Simulation summary

At the HSE06+D3(BJ) level, La3N2 [R-3m] (on the lattice of Y3N2) shows a mean density of states in a window of roughly ±0.2 eV centred on EF of 0.258 states/eV per atom.

At the r2SCAN+SOC level, Ge5SSeTe3 [#8] ((001)-plane biaxial strain: -1%) shows a V/N of 25.7 Å³/atom.

At the HSE06 level, ordered Sn0.1Si0.9 [#82] (same cell size and shape as GeSi9) shows a computed band gap Eg of 1.08 eV.

According to HSE06, BaTeF6 [#225] has a computed minimum direct energy gap of 5.670 eV.

According to PBEsol+D3(BJ), SrMgS2O8 [#148] has a ΔEf of -2.29 eV per atom.

At the GW (G0W0 from HSE06) level, ordered Sc0.75Al0.25N [#221] (at 20 GPa) shows a computed minimum direct energy gap of 1.579 eV.

At the r²SCAN level, Mg2Hg2Se3Te [#160] ((11-20)-plane biaxial strain: +1%) shows a lowest Γ-point phonon frequency excluding acoustic modes (imaginary reported as negative) of 18.88 1/cm.

According to PBEsol, RbCO3 [#167] ((11-20)-plane biaxial strain: -2.4%) has a strain energy of 1.560 meV atom⁻¹ and an average in-plane normal stress (+ tensile, − compressive) of -0.547 GPa.

According to LDA, RhAlI6 [C2] has a bulk elastic modulus of 22 GPa.

At the HSE06 level, SrAl2S4 [#97] shows a computed band gap Eg of 4.97 eV.

According to r²SCAN, MgTi2Sn [#123] has a ρ_calc of 5.318 g/cm^3, a ⟨dNN⟩ of 2.930 angstrom, a lattice constant a of 4.144 angstrom, a c-axis length of 4.341 angstrom and an average Ti-site bond length (12 nearest neighbors) of 2.977 angstrom.

At the PET-MAD-S 1.6 (machine-learned potential) level, Hg3Zn2S5 [R3m] shows a ΔEf of -0.51 eV per atom.

At the LDA level, TiHfMoSi6 [P2] (remark: doubtful: it includes the strain energy of another functional's geometry) shows a ΔEf of -0.59 eV per atom.

According to r²SCAN, ordered Ga0.5Al0.5N [#59] ((100)-plane biaxial strain: -3%) has a V/N of 8.4 Å³/atom.

According to SCAN, TiPtCu2 [#123] (same cell size and shape as HfPtCu2) has a mean density of states in a window of roughly ±0.2 eV centred on EF of 0.866 states/eV per atom, a ⟨vF⟩ of 3.508 10⁵ m/s, a spin polarization near EF of 20.41 % and a maximum spin magnetic moment on a single atom of 0.574 μB.

At the HSE06 level, AlO [#139] shows a computed minimum direct energy gap of 4.306 eV.

At the rev-vdW-DF2 level, Sc2Te3 [#164] shows a ΔEf of -1.22 eV per atom.

According to PBEsol, InAlN2 [R-3m] (-0.8% biaxial strain in the (11-20) plane) has a computed minimum direct energy gap of 2.308 eV. When Al0.5In0.5N (alloy, wurtzite, P63mc) is measured, the optical gap is 2.56 eV (film, sputtered on sapphire, degenerate n-type 10^20-10^21 cm-3, Burstein-Moss shifted).

At the PBEsol level, Mn3Ga2Al [#65] (applied [010]–[001] shear of +3%) shows a lowest Γ-point phonon frequency excluding acoustic modes (imaginary reported as negative) of 161.1 1/cm.

According to SCAN, Nb2ZrTiN4 [#156] (remark: doubtful: it includes the strain energy of another functional's geometry) has a ΔEf of -1.60 eV per atom.

According to r²SCAN, LaO2 [#141] has a mean density of states in a window of roughly ±0.2 eV centred on EF of 1.433 states/eV per atom and a ΔE (vs. Immm phase) of 486.9 meV atom⁻¹.

At the HSE06+D3(BJ) level, 1T-VSe2 (-1% [0001] uniaxial strain) shows a computed band gap Eg of 0.00 eV.

According to PBEsol, BeCd2HgTe4 [#121] (remark: doubtful) has an average high-frequency dielectric constant of 10.08 and a directionally averaged long-wavelength refractive index of 3.175.

At the r2SCAN+D3(BJ)-ATM level, LiIrO2 [#164] shows a V/N of 10.2 Å³/atom.